DFT results

r2SCAN gives TiSi3 (P21/m) a net magnetic moment of 0.0 μB per atom.